Computed values

Within harmonic transition-state theory on rev-vdW-DF2, the reaction N2H4* → NH2NH* + H* on Ru(0001) precovered with 0.6 cymene per nm² (1.59 nm² cell, cymene: p-cymene) (remark: this method missed its lab check on clean surfaces' barriers) is found to have a log10 of the forward rate coefficient in s⁻¹ at 200 °C of 6.5, a log10 of the forward rate coefficient in s⁻¹ at 300 °C of 7.7, a log10 of the forward rate coefficient in s⁻¹ at 400 °C of 8.6 and a log10 kb (s⁻¹ per site, unit coverages) at 300 °C of 0.2.